cubic CoSi2 (Fm-3m, #225), additional atom of sulfur, having taken the site of one Co, which it pushed off by r2SCAN meta-GGA (remark: not checked against measurements; probably only metastable against splitting into two defects) → formation energy relative to that of S's most stable site (extreme Co-rich limit, where a native defect costs no energy) 1.36 eV, formation energy relative to that of S's most stable site (extreme Si-rich limit, where a native defect costs no energy) 1.58 eV, formation energy relative to that of S's most stable site (chemical potentials midway between their two extremes) 1.13 eV